Calculated properties

hydrolytic cleavage of the silicon–oxygen bond of the SiO<sub>2</sub> model compound Si(OSiH<sub>3</sub>)<sub>3</sub>-OH facilitated by aqueous NH<sub>3</sub>, associative pathway, 3 additional explicit waters, etchant concentration 1 mol/L; ωB97M-V/SMD//B3LYP-D4 (remark: this method missed its lab check; a structure keeps a stray imaginary mode); Gibbs energy of the third intermediate relative to the separated reactants (adduct, 25 °C): 50.4 kJ/mol
hydrolysis of the Si–O bond in the SiO<sub>2</sub> cluster model Si(OSiH<sub>3</sub>)F<sub>2</sub>-OSiH<sub>3</sub> by H2O in aqueous solution, associative mechanism, in pure water, 4 extra water molecules treated explicitly; r²SCAN-D4/SMD//B3LYP-D4 (remark: this method missed its lab check); Gibbs energy of the third intermediate relative to the separated reactants (adduct, 25 °C): 38.9 kJ/mol; Gibbs energy of the fourth transition state relative to the separated reactants (Si-O breaks, 25 °C): 41.5 kJ/mol; Gibbs energy of the product complex relative to the separated reactants (25 °C): 24.7 kJ/mol
neutral Si–N hydrolysis of Si(NH<sub>2</sub>)<sub>2</sub>(OH)-NHSiH<sub>3</sub> (Si3N4 cluster model) in water, associative mechanism, in pure water, 4 extra water molecules treated explicitly; ωB97M-V/C-PCM//B3LYP-D4 (remark: this method missed its lab check); Gibbs energy of the third intermediate relative to the separated reactants (adduct, 25 °C): 35.9 kJ/mol; Gibbs energy of the fourth intermediate relative to the separated reactants (adduct, 25 °C): 32.7 kJ/mol; Gibbs energy of the fifth transition state relative to the separated reactants (Si-N breaks, 25 °C): 41.9 kJ/mol; Gibbs energy of the product complex relative to the separated reactants (25 °C): -24.4 kJ/mol
aqueous cleavage of the Si-Si bond of SiH2(NH2)-SiH3 (a cluster model of silicon-rich nitride) by F⁻, associative pathway, 3 additional explicit waters, etchant concentration 1 mol/L; LC-ωPBE-D3(BJ)/SMD//B3LYP-D4 (remark: this method missed its lab check); Gibbs energy of the third intermediate relative to the separated reactants (adduct, 25 °C): 32.9 kJ/mol; Gibbs energy of the fourth transition state relative to the separated reactants (Si-Si breaks, 25 °C): 64.1 kJ/mol; Gibbs energy of the fourth intermediate relative to the separated reactants (with the bond broken and a new group on the center, 25 °C): 23.5 kJ/mol; Gibbs energy of the fifth transition state relative to the separated reactants (H transfer, 25 °C): 27.9 kJ/mol; Gibbs energy of the product complex relative to the separated reactants (25 °C): -65.7 kJ/mol
the aqueous cleavage of the Si-O bond of Si(OSiH3)2F-OSiH3 (a cluster model of SiO2) by water (helped by H3PO4), 3 further explicit waters, etchant at 1 mol/L, associative path; ωB97M-V/C-PCM//B3LYP-D4 (remark: this method missed its lab check); Gibbs energy of the third intermediate relative to the separated reactants (adduct, 25 °C): 55.4 kJ/mol
breaking of the Si-N bond by F⁻(aq) in silicon nitride modeled as the cluster SiF<sub>3</sub>-NHSiH<sub>3</sub>, associative pathway, 6 additional explicit waters, etchant concentration 1 mol/L; ωB97M-V/SMD//B3LYP-D4 (remark: this method missed its lab check); Gibbs energy of the third intermediate relative to the separated reactants (adduct, 25 °C): -7.9 kJ/mol; Gibbs energy of the fourth intermediate relative to the separated reactants (adduct, 25 °C): -67.3 kJ/mol; Gibbs energy of the fifth transition state relative to the separated reactants (Si-N breaks, 25 °C): -46.5 kJ/mol; Gibbs energy of the product complex relative to the separated reactants (25 °C): -56.3 kJ/mol
aqueous cleavage of the Si-O bond of Si(NH2)3-OSiH3 (a cluster model of silicon oxynitride) by HO2⁻ (keeping its O-O bond), associative pathway, 3 additional explicit waters, etchant concentration 1 mol/L; PBE0-D3(BJ)/SMD//B3LYP-D4 (remark: this method missed its lab check); Gibbs energy of the third intermediate relative to the separated reactants (adduct, 25 °C): 18.9 kJ/mol; Gibbs energy of the fourth transition state relative to the separated reactants (Si-O breaks, 25 °C): 59.3 kJ/mol; Gibbs energy of the product complex relative to the separated reactants (25 °C): 1.8 kJ/mol
the aqueous cleavage of the Si-N bond of Si(NH2)2(OH)-N(SiH3)2 (a cluster model of silicon nitride) by HF2⁻ with NH4⁺, 3 further explicit waters, etchant at 1 mol/L, its parts already together, associative path; PBE0-D3(BJ)/SMD//B3LYP-D4 (remark: this method missed its lab check); Gibbs energy of the third intermediate relative to the separated reactants (adduct, 25 °C): -54.3 kJ/mol; Gibbs energy of the fourth transition state relative to the separated reactants (H transfer, 25 °C): -2.1 kJ/mol; Gibbs energy of the fourth intermediate relative to the separated reactants (adduct, 25 °C): -5.7 kJ/mol; Gibbs energy of the fifth transition state relative to the separated reactants (H transfer, 25 °C): 17.0 kJ/mol; Gibbs energy of the fifth intermediate relative to the separated reactants (adduct, 25 °C): 4.7 kJ/mol; Gibbs energy of the sixth transition state relative to the separated reactants (Si-N breaks, 25 °C): 19.4 kJ/mol
aqueous cleavage of the Ge-N bond of Ge(OH)3-NHGeH3 (a cluster model of germanium oxynitride) by H2O2 (keeping its O-O bond), associative pathway, 3 additional explicit waters, etchant concentration 1 mol/L; r²SCAN-D4/SMD//B3LYP-D4 (remark: this method missed its lab check); Gibbs energy of the third intermediate relative to the separated reactants (adduct, 25 °C): -18.0 kJ/mol; Gibbs energy of the fourth transition state relative to the separated reactants (Ge-N breaks, 25 °C): 22.4 kJ/mol; Gibbs energy of the product complex relative to the separated reactants (25 °C): -17.8 kJ/mol
cleavage of the Si–N bond in the silicon nitride model cluster Si(NHSiH<sub>3</sub>)<sub>2</sub>(NH<sub>2</sub>)-NHSiH<sub>3</sub> by aqueous HF<sub>2</sub>⁻ in the presence of NH<sub>4</sub>⁺, 3 more waters included explicitly, 1 mol dm⁻³ etchant with its components already associated, proceeds associatively; ωB97M-V/SMD//B3LYP-D4 (remark: this method missed its lab check); Gibbs energy of the third intermediate relative to the separated reactants (adduct, 25 °C): -3.7 kJ/mol; Gibbs energy of the fourth transition state relative to the separated reactants (Si-N breaks, 25 °C): 4.6 kJ/mol; Gibbs energy of the product complex relative to the separated reactants (25 °C): -48.8 kJ/mol
the aqueous cleavage of the Si-O bond of Si(NH2)(OH)2-OSiH3 (a cluster model of silicon oxynitride) by H3PO4 with H3O⁺, 3 further explicit waters, etchant at 1 mol/L, its parts already together, associative path; ωB97M-V/C-PCM//B3LYP-D4 (remark: this method missed its lab check); Gibbs energy of the third intermediate relative to the separated reactants (adduct, 25 °C): -3.7 kJ/mol; Gibbs energy of the fourth transition state relative to the separated reactants (Si-O breaks and H transfer, 25 °C): 24.9 kJ/mol; Gibbs energy of the fourth intermediate relative to the separated reactants (adduct, 25 °C): -29.9 kJ/mol; Gibbs energy of the fifth transition state relative to the separated reactants (H transfer, 25 °C): 7.5 kJ/mol; Gibbs energy of the fifth intermediate relative to the separated reactants (adduct, 25 °C): 2.8 kJ/mol; Gibbs energy of the sixth transition state relative to the separated reactants (Si-O breaks, 25 °C): 6.0 kJ/mol